Simulation summary

gaseous BiCl2(NCO) was studied in PBE0-D3(BJ), where its Bi-L bond length (L bound through Cl) equals 2.428 Å, its Bi-L bond length (L bound through N) equals 2.116 Å, its IAO partial charge of the central Bi atom equals 1.24 e and its net Bader charge on the Bi center equals 1.64 e.